First-principles data

crystal; case; method; remark; result
alpha-Al₂O₃; Hf incorporated on the Al sublattice complexed with interstitial H, lowest-energy configuration for each charge state; HSE06; "the pair may not be bound; not checked against measurements"; "relaxation volume (charge state +2, electron reservoir at the VBM) 16.6 Å3; relaxation volume ΔV_rel of the +2 charge state, Fermi energy at the conduction band edge 33.0 Å3; rate of change of the formation energy with equibiaxial tensile strain in (001), charge +2, Fermi level at the top of the valence band -143 meV/%; strain sensitivity of the defect formation energy under [100] uniaxial tensile stress, signed minimum over orientations (q = +2, Fermi level at VBM) -75 meV/%; maximum strain derivative of the defect formation energy over orientations, uniaxial tension along [100], charge state +2, Fermi level at the VBM -7 meV/%"
4H-SiC; B incorporated on the Si sublattice complexed with a native C interstitial, lowest-energy configuration for each charge state; DD-r2SCAN; not checked against measurements; "relaxation volume (charge state +1, electron reservoir at the VBM) 2.1 Å3; relaxation volume ΔV_rel of the +1 charge state, Fermi energy at the conduction band edge 2.6 Å3; rate of change of the formation energy with equibiaxial tensile strain in (001), charge +1, Fermi level at the top of the valence band -125 meV/%; strain sensitivity of the defect formation energy under [100] uniaxial tensile stress, signed minimum over orientations (q = +1, Fermi level at VBM) -113 meV/%; maximum strain derivative of the defect formation energy over orientations, uniaxial tension along [100], charge state +1, Fermi level at the VBM 76 meV/%"
m-HfO₂; Ta incorporated on the Hf sublattice complexed with Y incorporated on the Hf sublattice, lowest-energy configuration for each charge state; DD-r2SCAN; not checked against measurements; "relaxation volume (charge state +1, electron reservoir at the VBM) 3.0 Å3; relaxation volume ΔV_rel of the +1 charge state, Fermi energy at the conduction band edge 4.2 Å3"